## gaseous IrF2(NH2)⁺, cation of: amidodifluoroiridium
ωB97M-V//ωB97X-D3(BJ) results
spin degeneracy of the electronic ground state: 2